crystal	space group	case	method	atomic volume [Å³ per atom]
AsTe	No. 225	-0.5% biaxial strain in the (111) plane	PET-OMat-S (machine-learned potential)	25.9